{"compound": "amorphous Al2O3 with 7.2 F per nm²", "system": "surface Al atom (bonded to 2 O and F, and to C of the adsorbate; 0.9 Å below the adsorbate-free surface's top heavy atom) beside reacted AlMe3 (split into C2H6Al (on F) and CH3 (on Al)), coverage 0.90 per nm²", "method": "r2SCAN ΔSCF on r2SCAN+rVV10 geometries", "remark": "its lab check passed, but had no case like this; one small patch, and a learned potential made the glass; the surface is metastable, as it has a lower form; other products may be lower", "ΔBE(Al 2p3/2) vs. the substrate peak [eV]": -0.46, "Al 2p3/2 BE shift from the substrate line (initial-state part only) [eV]": -0.70, "final-state contribution to the Al 2p3/2 core-level shift relative to the substrate peak [eV]": 0.24}